Simulation summary

* barium rhodium silicide BaRh2Si2 (space group I4/mmm, #139): DFT-PBEsol ρ(300 K) for 8 nm × 8 nm wire 26.7 μΩ-cm
* Ti-Mo-Tc compound Ti2MoTc (space group Fm-3m, #225): DFT-PBEsol ρ(300 K) for 8 nm × 8 nm wire 21.0 μΩ-cm
* ZrTeSe (space group P-3m1, #164): DFT-PBEsol ρ(300 K) for 8 nm × 8 nm wire 80.1 μΩ-cm
* thorium nickel carbide Th2NiC2 (space group I4/mmm, #139): DFT-PBEsol ρ(300 K) for 8 nm × 8 nm wire 45.8 μΩ-cm
* lithium nickel aluminum silicide LiNiAlSi (space group F-43m, #216): DFT-PBEsol ρ(300 K) for 8 nm × 8 nm wire 32.0 μΩ-cm
* barium cobalt ruthenium arsenide BaCoRuAs2 (space group I-4m2, #119): DFT-PBEsol ρ(300 K) for 8 nm × 8 nm wire 55.1 μΩ-cm
* L12 LuPd3: DFT-PBEsol ρ(300 K) for 8 nm × 8 nm wire 19.0 μΩ-cm
* La-Mg-Rh-In compound LaMgRhIn4 (space group P4/mmm, #123): DFT-PBEsol ρ(300 K) for 8 nm × 8 nm wire 28.5 μΩ-cm
* yttrium ruthenium phosphide YRu2P2 (space group I4/mmm, #139): DFT-PBEsol ρ(300 K) for 8 nm × 8 nm wire 20.6 μΩ-cm
* Zr-Ga-Al compound ZrGa2Al (space group I4/mmm, #139): DFT-PBEsol ρ(300 K) for 8 nm × 8 nm wire 24.2 μΩ-cm
* Y2SiBr (space group P63/mmc): DFT-PBEsol ρ(300 K) for 8 nm × 8 nm wire 37.8 μΩ-cm
* ordered CaMg0.5Cd0.5 (space group P4/mmm, #123): DFT-PBEsol ρ(300 K) for 8 nm × 8 nm wire 22.0 μΩ-cm, density × phonon-limited electrical resistivity at room temperature 38.7 μΩ cm g/cm³